First-principles data

AlTaO4 in I41md, interstitial H; r2SCAN with HSE06 band edges; emission width at 300 K (hole capture at charge 0) 0.71 eV
calcium metagermanate garnet, Li_Ca center, site 8c at 0 0 0, in the growth that favours it most; r2SCAN with HSE06 band edges; formation energy with Fermi level in mid gap 1.04 eV
perovskite-type BLaRh₃, (100)-oriented surface, terminated by LaRh over Rh₂B and, on the other side, terminated by Rh₂B over LaRh; r2SCAN meta-GGA; mean surface energy 1.92 J/m²; mean tensile surface stress averaged over directions 2.1 N/m
InGaO3 in R-3, interstitial O; HSE06 hybrid DFT; transition level above valence band (0/-2) 3.29 eV; transition level below conduction band (0/-2) 0.13 eV
beta-zinc pyrophosphate, Li_Zn center; DD-RSH-CAM (remark: further charges may be stable); transition level above valence band (0/-1) 2.17 eV; transition level below conduction band (0/-1) 6.08 eV
BaF2, neutral F vacancy, fluorite-type, charge 0, unpaired electrons: 1; HSE06 hybrid DFT (remark: not checked against measurements); formation energy (against half a free F2 molecule) 6.60 eV
hexagonal Bi₅La₃Ti in P6₃/mcm, No. 193, (10-11)-oriented surface, terminated by LaBi over Bi; r2SCAN+rVV10; work function 3.73 eV
rhombohedral AlH₆K₂Li in R-3m, No. 166, K_Li center, in equilibrium with the phases into which the crystal would decompose; r2SCAN with HSE06 band edges; formation energy with Fermi level at valence band top (charge +2) -0.34 eV; formation energy with Fermi level at valence band top (charge 0) 1.36 eV; formation energy with Fermi level at valence band top (charge -1) 5.94 eV
monoclinic F₅LiSe in Cc, No. 9, V_Li center, in the growth that favours it most; r2SCAN with HSE06 band edges (remark: further charges may be stable); formation energy with Fermi level in mid gap -0.32 eV
β-gallium(III) oxide in C2/m, No. 12, C_O-S_O pair; HSE06 hybrid DFT (remark: C_O–S_O(+4) may not be converged; the host may rearrange around C_O–S_O(+4)); binding energy (positive if they attract) (C_O(+4) + S_O(0) → C_O–S_O(+4)) -0.75 eV
trigonal Ga₂LaNi₂Sc in P-3m1, No. 164, (10-11)-oriented surface, terminated by a half-occupied layer of Sc over Ni; r2SCAN meta-GGA; tensile surface stress averaged over directions 0.3 N/m
monoclinic As₃SbSe₆ in P2₁/m, No. 11, (10-2)-oriented surface, terminated by Se over Sb, from the bulk band edges; HSE06 hybrid DFT; ionization energy 5.27 eV